Computed values

| compound | symmetry | method | calculated minimum direct band gap [eV] |
|---|---|---|---|
| Na2LiMn(CO3)(PO4) | P1, No. 1 | r2SCAN+U | 4.07 |